With SevenNet-l3i5 (machine-learned potential), we obtain for Ba3SrPt4In8 (Cm) a shear modulus (Hill average) of 12.44 GPa, a Young's modulus (Hill average) of 33.41 GPa, a highest zone-centre vibration of the computed cell of 128.3 cm⁻¹, an energy of mixing from BaPtIn2 and SrPtIn2 in the Cmcm structure of 5.724 meV/atom, a Poisson's ratio (Hill average) of 0.343 and a longitudinal speed of sound in a polycrystal of 2.500 km/s.

Calculations on Co<sub>5</sub>NiAl<sub>6</sub> intermetallic (#71) with HSE06 (remark: doubtful) yield a formation energy of -0.55 eV per atom.

Calculations on the (11-20) surface of CoCu<sub>3</sub>In<sub>6</sub> intermetallic (#156) (6.7 Å thick film) with r2SCAN+rVV10 yield a work function of 4.46 eV.

With PBEsol, we obtain for a (10-10)-oriented slab of yttrium palladium aluminum silicide (Y<sub>3</sub>PdAl<sub>3</sub>Si<sub>2</sub>) (thickness t ≈ 12 Å (ordered-cell indices), La substitution at the outermost Y sites) a mean distance to the nearest neighbour of 2.720 Å, a height between the outermost atoms of 11.18 Å and a distance from a replaced site to the nearest atom of the rest of the film of 2.977 Å.

With LAK, we obtain for the (10-10) surface of KN3 (R-3m) (10.7 Å film) a theoretical band gap of 2.53 eV.

Calculations on a Ta substitutional on Ge (Ta<sub>Ge</sub>) in orthorhombic MgGeN<sub>2</sub> (sublattice concentration 1/8) with r2SCAN yield a lattice constant a of 5.593 Å, a lattice constant b of 6.604 Å, a lattice constant c of 5.200 Å, a mean distance from the doped site to its 4 nearest neighbours of 1.989 Å and a change in volume per atom of 2.301 %.

Calculations on a neutral interstitial Cu atom (Cu<sub>i</sub>) in ordered Mg<sub>0.5</sub>Zn<sub>0.5</sub>O (#186) (32-atom simulation cell, with respect to the elemental phases) with LDA (remark: doubtful: it includes the strain energy of another functional's geometry) yield a formation energy of 3.53 eV.

Calculations on the (110) surface of HfZrMoZn intermetallic (#99) (11.9 Å thick film) with r2SCAN yield a surface energy of 2.01 J/m².

With PET-OMat-S (machine-learned potential), we obtain for the (10-10) surface of scandium manganese arsenide (Sc<sub>6</sub>MnAs<sub>2</sub>) (#189) (12.5 Å thick film) a surface energy of 0.90 J/m².

With HSE06, we obtain for La4Te3S (R-3m) a density of states within about 0.2 eV of the Fermi level of 0.476 states/eV per atom.

With r2SCAN, we obtain for a neutral Ir vacancy in Mg2IrAl3 (R-3m) (24-atom cell) a density of states within about 0.4 eV of the Fermi level of 0.321 states/eV per atom.

Calculations on ZrCoGe (P4/nmm) with PBEsol yield a formation energy of -0.76 eV per atom.

Calculations on KAlTi2O6 (C2/c) with MACE-MPA-0 (machine-learned potential) yield a bulk modulus of 68 GPa.

Calculations on the (110) surface of Ti<sub>2</sub>Ni intermetallic (#63) (8.5 Å thick film) with LDA yield a work function of 4.08 eV.

With PBEsol, we obtain for the neutral Sr vacancy (V<sub>Sr</sub>) in Sr<sub>2</sub>CaZn<sub>9</sub> intermetallic (#12) (36-atom simulation cell, with respect to the elemental phases) a formation energy of 1.48 eV.

Calculations on a Pd substitutional on Cu (Pd<sub>Cu</sub>) (5-fold site) in lanthanum copper tin antimonide (LaCu<sub>2</sub>SnSb) (#67) (sublattice concentration 1/12) with LDA (remark: doubtful: it includes the strain energy of another functional's geometry) yield a substitution energy of -0.98 eV.

Calculations on C substituting for N in Hf4InGaN2 (P-6m2) (1 in 8) with HSE06 yield a substitution energy of 0.87 eV.

With r2SCAN+rVV10, we obtain for a Cu substitutional on Cr (Cu<sub>Cr</sub>) in Mo<sub>7</sub>Cr intermetallic (#166) (sublattice concentration 1/4) a density of states within about 0.4 eV of the Fermi level of 0.630 states/eV per atom.

Calculations on neutral antisite Al on the Pt sublattice (Al<sub>Pt</sub>) (4-fold site) in Sr<sub>2</sub>Pt<sub>3</sub>PdAl<sub>4</sub> intermetallic (#115) (30-site supercell) with TASK yield a density of states within about 0.4 eV of the Fermi level of 0.421 states/eV per atom.

Calculations on the neutral I vacancy (V<sub>I</sub>) (next to 2 Ge) in Cs<sub>2</sub>GeI<sub>4</sub> (#139) (35-site supercell) with r2SCAN (remark: doubtful: the moment doesn't fit the electron count, so bands are partly filled on this k-mesh) yield a net spin moment of the cell of 0.500 μB and a largest spin moment on one atom of 0.096 μB.

Calculations on a Ga substitutional on Si (Ga<sub>Si</sub>) (site 6 of 6) in Si<sub>3</sub>C<sub>4</sub> (#44) (with 16.7% gallium) with BEEF-vdW yield a density of states within about 0.4 eV of the Fermi level of 0.123 states/eV per atom.

With r2SCAN, we obtain for the (110) surface of CoPt<sub>2</sub>Ni intermetallic (#123) (3.8 Å thick film) (remark: doubtful: two programs disagree under PBEsol) a density of states within about 0.2 eV of the Fermi level of 0.957 states/eV per atom.

With r2SCAN+rVV10, we obtain for a Ti substitutional on Sb (Ti<sub>Sb</sub>) (site 1 of 2) in GeSb<sub>2</sub>Te<sub>4</sub> (#160) (sublattice concentration 1/8) (remark: doubtful) a substitution energy of -1.50 eV.

Calculations on the (10-11) surface of La4InGa2 (R-3m) (13.4 Å film) with r2SCAN yield a work function of 2.65 eV.

Calculations on an In substitutional on Al (In<sub>Al</sub>) (site 2 of 3) in Sr<sub>2</sub>AuAg<sub>3</sub>Al<sub>4</sub> intermetallic (#21) (sublattice concentration 1/12) with HSE06 yield a substitution energy of -0.15 eV.

With PBEsol+DMFT, we obtain for Se substituting for O in Ni2SiO4 (Fd-3m) (1 in 16) a largest lasting moment of a d shell in the paramagnet of 1.903 μB and a largest instantaneous moment of a d shell of 1.929 μB.

With HISS, we obtain for ordered In<sub>0.5</sub>Ga<sub>0.5</sub>S<sub>0.25</sub>Te<sub>0.75</sub> (#160) a theoretical band gap of 0.00 eV.

Calculations on a neutral interstitial C atom (C<sub>i</sub>) in yttrium aluminum antimonide (Y<sub>6</sub>AlSb<sub>2</sub>) (#189) (27-site supercell) with PBEsol yield a density of states within about 0.4 eV of the Fermi level of 1.198 states/eV per atom.

With HSE06, we obtain for Ge2 Pt2 Sm1 (P4/nmm) a density of states within about 0.2 eV of the Fermi level of 0.624 states/eV per atom, a spin polarisation near the Fermi level of 48.01 % and a largest spin moment on one atom of 5.592 μB.

With rVV10, we obtain for the neutral S vacancy (V<sub>S</sub>) (next to 3 Mn) in tantalum manganese sulfide (TaMn<sub>2</sub>S<sub>6</sub>) (#12) (27-atom simulation cell, with respect to the elemental phases) a formation energy of 1.61 eV.

With PBEsol, we obtain for W<sub>2</sub>Co<sub>3</sub>Cu<sub>2</sub>Ni intermetallic (#5) a formation energy of 0.07 eV per atom.

With PBEsol, we obtain for Mg<sub>4</sub>Sc<sub>4</sub>CoNi intermetallic (#65) a density of 3.346 g/cm³, a mean distance to the nearest neighbour of 2.858 Å, a lattice constant a of 4.457 Å, a lattice constant b of 19.72 Å, a lattice constant c of 4.458 Å and a mean distance from Co to its 8 nearest neighbours of 2.680 Å.